DFT results

[ωB97M(2) with measured sublimation enthalpies] reaction of W(C6H6)2(g) with 6 H2(g) to give W(s) and 6 C2H4(g) (remark: the same calculation in ωB97M-V missed its lab check): Δ_rH(298 K) = -0.12 eV